compound & space group & method & remark & energy relative to the composition-weighted average of InGaN$_{2}$ and InAlN$_{2}$ in their Cm forms [meV atom⁻¹] \\
\hline
In$_{3}$AlGa$_{2}$N$_{6}$ & #8 & DFT (PBE) & doubtful: it includes the strain energy of another functional's geometry & 6.875 \\